DFT results

* CoCN2 (space group P63/mmc): LDA (remark: doubtful: it includes the strain energy of another functional's geometry) ΔEf 0.0 eV atom⁻¹